{"compound": "Co4 Cu1 Ni1(11-20) surface", "space_group": "P3m1", "system": "slab thickness = 7.4 Å", "method": "GGA-PBEsol", "surface energy per unit area [J m-2]": 2.8}
{"compound": "Cd1 Mg2 Se3", "space_group": "Cc", "system": "P_Se (site 2 of 3), 1/18 substitution", "method": "r2SCAN meta-GGA", "length of lattice vector a [Å]": 7.319, "length of lattice vector b [Å]": 12.82, "cell length c [Å]": 7.284, "average distance from the impurity site to the 4 nearest atoms [Å]": 2.557, "ΔV/V (per-atom volumes) [%]": -0.269}